Simulation summary

Within r2SCAN shifted to the HSE06 gap, F7 Sm2 Tl1 (Cmmm, no. 65) (remark: 4f levels left out) is found to have a direct-transition absorption onset at α = 1 × 10⁴ cm⁻¹ of 6.90 eV, a computed offset of the absorption onset above the band gap of 0.23 eV, a direct-transition absorption onset at α = 10 × 10⁴ cm⁻¹ of 7.19 eV, a linear absorption coefficient (direct transitions, 589 nm) of 0.00 per μm and an ideal solar conversion efficiency of a 0.5 micron thick PV cell without phonon-assisted absorption of 0.0 %. C<sub>12</sub>H<sub>12</sub>CoN<sub>10</sub>O<sub>2</sub> (P2<sub>1</sub>/c, no. 14) was studied in r2SCAN+rVV10, where its heat of formation equals -0.10 eV per atom. La2 Pd4 Si3 Zn1 (P-4m2, no. 115) was studied in DFT-r2SCAN, where its shear modulus G equals 35.6 GPa, its Young's modulus E equals 97.4 GPa, its transverse contraction ratio equals 0.37, its density equals 7.64 g/cm^3, its inverse volume compressibility equals 123 GPa and its A^U equals 1.5. Cu1 K5 S2 Te1 (P4/mmm, no. 123) was studied in r2SCAN+rVV10, where its VB1–VB2 splitting equals 0.00 eV. Cu2Ag2Au3Zn4 (P-3m1) was studied in DFT-r2SCAN, where its computed energy band gap equals 0.00 eV. Ho1 Sn2 Zn1 (P4/nmm, no. 129) was studied in DFT-r2SCAN, where its real part of the relative permittivity at 633 nm equals 5.1 and its ε″(633 nm) equals 25. Within DFT-r2SCAN, Cu1 Ga5 Ti6 (Cmmm, no. 65) is found to have a g(E<sub>F</sub>) of 0.62 per eV per atom. Ni5 Ti6 Zn1 (C2/m, no. 12) was studied in DFT-r2SCAN, where its heat of formation equals -0.33 eV per atom. Pd9 Sn2 Y1 (P4/mmm, no. 123) was studied in DFT-r2SCAN, where its heat of formation equals -0.62 eV per atom. NaBiMnF6 (P-31c) was studied in r2SCAN+U, where its computed minimum vertical gap between the valence and conduction bands equals 3.90 eV and its computed electronic band gap E<sub>g</sub> with SOC included equals 3.08 eV. Iridium-193 Mössbauer spectra of In1 Ir2 La5 (I4/mcm, no. 140) was studied in DFT-r2SCAN, where its Ir isomer shift δ (vs. Ir metal) equals 2.63 mm/s. Within DFT-r2SCAN, Ta3AsP6O24 (R3) is found to have an electric field gradient V<sub>zz</sub> at As of -2.18 ×10²¹ V/m², an EFG asymmetry (As) of 0.00, an unsigned quadrupole coupling constant (QCC) of As of 16.4 MHz and a highest pure quadrupole resonance frequency of arsenic of 8.21 MHz. Within r2SCAN+rVV10, In2VTe4 (P-3m1) is found to have an elastic stiffness C11 of 64.0 GPa, an elastic stiffness C12 of 23.3 GPa, an elastic stiffness C13 of 13.3 GPa, an elastic stiffness C33 of 43.3 GPa, an elastic stiffness C44 of 10.3 GPa and an elastic stiffness C14 of 0.1 GPa. Within r2SCAN+rVV10 shifted to the HSE06 gap, La1 Sb1 Sr1 Te1 (R3m, no. 160) is found to have a refractive index for 589 nm light polarised normal to the c axis of 3.56 and a refractive index n<sub>c</sub> at 589 nm of 3.44. Within DFT-r2SCAN, Hf1 Pt1 Y1 (P4/nmm, no. 129) is found to have a cell volume per atom of 23.8 Å3/atom. La5PTe4 (I4/mmm) was studied in r2SCAN+rVV10, where its B<sub>0</sub> equals 62 GPa.